DFT results

Y$_{2}$NiAs$_{2}$ (space group P6$_{3}$/mmc), (11$\bar{2}$0) slab, slab thickness = 4.0 Å | HSE06 (remark: doubtful: it includes the strain energy of another functional's geometry) | γ$_{surf}$: 1.23 J/m^2
K6O2Se (space group P-31m), (11-20) surface, 6.9 Å film | r2SCAN | ionization energy: 2.06 eV
Ca$_{6}$AuAg (space group I4/mmm) | r2SCAN+D3(BJ)-ATM | formation energy: -0.28 eV per atom
IrPdSi2 (space group P21/m), (010) surface, 10.5 Å film | r2SCAN | electronic density of states near the Fermi level (within about 0.2 eV): 0.341 states/eV per atom
Sc$_{2}$ZrS$_{3}$ (space group P6$_{3}$/mmc) | PBEsol | electronic density of states near the Fermi level (within about 0.4 eV): 0.459 states/eV per atom
ZrInTe (space group I4/mmm), (100) slab, slab thickness = 8.0 Å | PBEsol | γ$_{surf}$: 1.11 J/m^2
Ag$_{2}$Ga$_{2}$SSe$_{3}$ (space group C2), (100) slab, slab thickness = 16.3 Å | HISS | theoretical band gap E$_{g}$: 2.48 eV
A15 V$_{3}$Ge (space group Pm$\bar{3}$n), Re$_{V}$, site fraction 1/24 | r2SCAN-L (remark: doubtful: it includes the strain energy of another functional's geometry) | energy of substitution: -0.33 eV
Mg$_{3}$RhPd$_{2}$Ga$_{3}$ (space group P$\bar{6}$2m), Rh$_{Ga}^{0}$, supercell size: 27 atoms | HSE06 | electronic density of states near the Fermi level (within about 0.4 eV): 0.337 states/eV per atom
Sr$_{6}$RhGa$_{2}$ (space group P31m), In$_{Ga}$, site fraction 1/6 | r2SCAN+SOC | electronic density of states near the Fermi level (within about 0.4 eV): 0.680 states/eV per atom
Ba$_{3}$VO$_{5}$ (space group I4/mcm), Ba$_{i}^{0}$, supercell size: 36 atoms | PBEsol (remark: doubtful: the moment doesn't fit the electron count, so bands are partly filled on this k-mesh) | electronic density of states near the Fermi level (within about 0.4 eV): 0.344 states/eV per atom | spin polarization around the Fermi energy: 53.01 % | cell spin magnetic moment: 5.464 Bohr magnetons | maximum site-projected spin moment: 0.916 Bohr magnetons
Bi (space group P63/mmc), neutral Bi vacancy, 32-atom cell | PBEsol | electronic density of states near the Fermi level (within about 0.4 eV): 0.404 states/eV per atom
MgPtPdAg (space group Pmmm), neutral Ag-on-Pt antisite, 32-atom cell, from the pure elements | r2SCAN-L (remark: doubtful: it includes the strain energy of another functional's geometry) | defect formation energy: 0.47 eV
alpha-UO$_{3}$ (space group P$\bar{3}$m1), (10$\bar{1}$0) slab, slab thickness = 13.0 Å | r2SCAN | ionization energy: 7.71 eV
Ag$_{8}$Ge (space group I4/mmm), (100) slab, slab thickness = 8.6 Å | PET-OMat-S (machine-learned potential) | γ$_{surf}$: 0.83 J/m^2
B4NP2As (space group Cm), Zn substituting for B (next to 3 As and 1 P), 1 in 16 | r2SCAN | electronic density of states near the Fermi level (within about 0.4 eV): 0.045 states/eV per atom
VCrIr$_{6}$ (space group P$\bar{6}$m2) | HSE06 | electronic density of states near the Fermi level (within about 0.4 eV): 0.460 states/eV per atom
Sr$_{2}$Ti$_{2}$Bi$_{2}$OF$_{2}$ (space group I4/mmm), (100) slab, slab thickness = 4.1 Å | HISS+SOC (remark: doubtful: this k-mesh is coarse for a metal) | ionization energy: 3.58 eV
TaWCr$_{2}$ (space group Fm$\bar{3}$m) | r2SCAN | lattice constant a: 6.087 angstrom | crystal density: 13.80 g/cc | mean NN distance: 2.636 angstrom | minimum atomic pair distance r$_{min}$: 2.636 angstrom
Tl2ReBr6 (space group C2/m), Te substituting for Br (site 1 of 2), 1 in 24 | r2SCAN (remark: not the ground state) | cell spin magnetic moment: 11 Bohr magnetons | maximum site-projected spin moment: 2.127 Bohr magnetons
Nb8Rh (space group I4/mmm), (110) surface, 20.5 Å film | PBEsol | γ$_{surf}$: 2.64 J/m^2
Sc$_{2}$TiPt$_{9}$ (space group P4/mmm), V$_{Pt}^{0}$ (site 3 of 4), supercell size: 24 atoms | r2SCAN | mean outward NN displacement Δr around the defect: -0.013 angstrom | maximum atomic displacement in the host lattice: 0.026 angstrom
Y$_{3}$RuGa$_{3}$Ge$_{2}$ (space group P$\bar{6}$2m), (10$\bar{1}$0) slab, slab thickness = 11.9 Å | r2SCAN | mean NN distance: 2.710 angstrom | extent of the slab's atomic coordinates along the surface normal: 10.63 angstrom | minimum atomic pair distance r$_{min}$: 2.607 angstrom
Pb7S6Te (space group R-3m), Bi substituting for Pb (site 1 of 4), 4.76% Bi | HSE06 | theoretical maximum gap around the Fermi energy: 0.871 eV | theoretical occupied-unoccupied gap: 0.000 eV